First-principles data

HSE06 on r²SCAN geometries run on am-InGaZnO4, O atom (bonded to 3 In and 1 Zn; 2.61 Å from the defect) at an O vacancy holding two H (charge 0; as two H on metals; the missing O was bonded to 2 In, 1 Ga and 1 Zn; nearest metals Ga at 2.1 Å, In at 2.2 Å, Zn at 2.3 Å, In at 2.5 Å and Zn at 3.2 Å) (remark: such values missed their lab check; a learned potential made the glass; the sign means little, as η is near 1) finished: quadrupole coupling C_Q of ¹⁷O = 1.40 MHz